Simulation summary

Within r2SCAN+SOC, a V_Si× center (next to 3 Co, 4 Hf, 1 Si and 1 Zr) in Hf₂ZrCo₂Si₃ in Cmcm (48-atom supercell) is found to have a density of states within about 0.4 eV of the Fermi level of 0.699 states/eV per atom.

A Mg_Nb center (12-fold site) in Nb₃B₂ in P4/mbm (site fraction 1/18) was studied in r2SCAN+rVV10, where its density of states within about 0.4 eV of the Fermi level equals 0.325 states/eV per atom.

A Co_Cr center in CrN in I4/m (site fraction 1/12) was studied in r²SCAN, where its density of states within about 0.4 eV of the Fermi level equals 0.653 states/eV per atom.

An Au_Pt center (site 3 of 5) in VPt₁₂Pd₃ in P4/mmm (with 8.33% gold) was studied in r2SCAN+SOC, where its density of states within about 0.4 eV of the Fermi level equals 1.193 states/eV per atom.